Compound; Symmetry; System; Method; Result
Al₄Pt₃IrCa₂; P-4m2; neutral Neᵢ, 30-atom cell; DFT-r2SCAN; density of states within about 0.4 eV of the Fermi level 0.377 states/eV per atom
Zn₅Sc₂Lu₄Si; Cm; -; DFT-r2SCAN; "density of states within about 0.4 eV of the Fermi level 0.589 states/eV per atom; energy of mixing from Sc6Zn5Si and Lu6Zn5Si in the Cmmm structure 7.254 meV/atom"
Y₂₅Sb₅Se₁₉Cl; C2; -; DFT (LDA); density of states within about 0.4 eV of the Fermi level 0.497 states/eV per atom
zirconium monosulfide; P4/nmm; Sc_{Zr}, 1 in 16; OFR2; density of states within about 0.4 eV of the Fermi level 0.586 states/eV per atom
GaPdRh; I4mm; neutral Pd_{Ga}, 27-atom cell; DFT (LDA); density of states within about 0.4 eV of the Fermi level 0.802 states/eV per atom
ZnRh₂Ba; R3m; neutral Hᵢ, 32-atom cell; DFT-r2SCAN; density of states within about 0.4 eV of the Fermi level 0.742 states/eV per atom
Ni₈Co₃; C2/m; Zn_{Co} (next to 4 Co and 8 Ni), 11.1% Zn; DFT-PBEsol; "density of states within about 0.4 eV of the Fermi level 1.258 states/eV per atom; spin polarisation near the Fermi level -66.74 %; net spin moment of the cell 28.01 μB; largest spin moment on one atom 1.734 μB"
NiCoY₂B₂N₂; P-4m2; Mn_{Co}, 1 in 4; DFT-PBEsol; density of states within about 0.4 eV of the Fermi level 0.280 states/eV per atom
Co2Au10InSn3; Cm; -; DFT-PBEsol; "density of states within about 0.4 eV of the Fermi level 0.618 states/eV per atom; spin polarisation near the Fermi level -41.61 %; largest spin moment on one atom 1.289 μB"
BeCdPb2As4; I-42m; -; PBEsol+D3; density of states within about 0.4 eV of the Fermi level 0.178 states/eV per atom
barium disilicide; P6/mmm; -; DFT-PBEsol; density of states within about 0.4 eV of the Fermi level 0.531 states/eV per atom
L21 GaCu₂Sc; -; Hf_{Sc}, 1 in 8; BLYP; density of states within about 0.4 eV of the Fermi level 0.326 states/eV per atom